First-principles data

Crystal, Space group, Method, Volume [Å³/atom]
LiNpF5, "C2/c, monoclinic", DFT (r2SCAN), 16.8
SrS4O13, "C2/c, monoclinic", DFT (r2SCAN), 13.5
Pa2Fe2Ge2C, "C2/m, monoclinic", DFT (r2SCAN), 16.4
Sr2IrCuN, "P4/mmm, tetragonal", DFT (r2SCAN), 21.7
Na2CdBr2Cl2, "Cmmm, orthorhombic", r2SCAN+rVV10, 25.7
Zr8Fe3Cu, "C222, orthorhombic", DFT (r2SCAN), 19.1
MgPdAgGa, "F-43m, cubic", DFT (r2SCAN), 15.8
Rb2PaI6, Fm-3m, r2SCAN+rVV10, 45.5
NbOsB, "Pbam, orthorhombic", DFT (r2SCAN), 12.3
HfIr, "Cmcm, orthorhombic", DFT (r2SCAN), 17.8
Sr6MnO8, Fm-3m, r2SCAN+U, 16.6
LaIn3Te4, "R-3m, rhombohedral", r2SCAN+rVV10, 33.0